Simulation summary

HSE06+D3 predicts that I2 Nb1 S1 (C2) has a computed E_gap of 1.39 eV.